- Sn2PbSi (space group P21/m): GGA-PBEsol calculated VBM–CBM gap 0.00 eV
- Ta2W2Se7Te (space group P1), point defect Cl_Se (site 6 of 7), on 1 of 14 sublattice sites: DFT-LDA (remark: doubtful) average DOS within approximately ±0.4 eV of the Fermi level 0.403 states/eV per atom